{"formula": "hydroxylated m-ZrO2(-111) slab with 4.5 bridge-bonded OH per nm² of surface", "case": "surface Zr atom (bonded to 6 O, and to O and C of the adsorbate; 1.3 Å below the adsorbate-free surface's top heavy atom) beside intact adsorbed CO2, surface concentration Γ = 0.75 nm⁻²", "xc": "r²SCAN+rVV10", "remark": "a bond of the surface opens", "min. Zr-O bond distance [Å]": 2.05, "longest Zr–O bond [Å]": 2.30, "length of the Zr-O bond to the adsorbed species [Å]": 2.28, "length of the Zr-C bond to the adsorbed species [Å]": 2.66}